Calculated properties

When Ba(OH)F (Pmn21) is calculated with DFT (r2SCAN), the energy above hull (E_hull) is 60 meV per atom, the cohesive energy Ec is 4.74 eV atom⁻¹ and the volumetric mass density is 4.12 g/cc. When Rb₃AgSe₂ (rubidium silver selenide) (R3̄c, no. 167) is calculated with r²SCAN+SOC, the electronic band gap at the r2SCAN+SOC level is 2.26 eV. When intermetallic Ac₂Ag₂In (Cmmm, no. 65) is calculated with DFT (r2SCAN), the density of states at the Fermi level is 0.59 per eV per atom. When Ba₂H₃F₁₈AsB₂ (P6₃/mmc, no. 194) is calculated with hybrid DFT (HSE06), the computed Eg^dir is 8.27 eV and the computed band gap including spin-orbit coupling is 8.27 eV. When Nb₃V₂Si₃ (niobium vanadium silicide) (P6₃/mcm, no. 193) is calculated with DFT (r2SCAN), the principal component of the electric field gradient at the niobium site is 2.00 ×10²¹ V/m², the quadrupole asymmetry parameter for niobium is 0.22, the size of the Nb NMR quadrupolar coupling CQ is 15.5 MHz, the highest Nb NQR frequency is 2.57 MHz, the principal component of the electric field gradient at the vanadium site is -4.27 ×10²¹ V/m² and the quadrupole asymmetry parameter for vanadium is 0.00. When intermetallic La₃Co₃Bi (P2₁/m, no. 11) is calculated with DFT (r2SCAN), the smallest cobalt–cobalt separation d_min is 2.24 Å, the distance between the nearest lanthanum and cobalt atoms is 2.78 Å and the distance between the nearest lanthanum and bismuth atoms is 3.44 Å. We ran DFT (r2SCAN) on intermetallic LaYAuGa (F4̄3m, no. 216) and found that its real part of the dielectric constant at a wavelength of 633 nm is 0.10 and its ε2 at 633 nm is 17. We ran r²SCAN+SOC on LiSc2TaO6 (R3) and found that its valence-band spin splitting is 16 meV and its conduction band spin-splitting energy is 71 meV.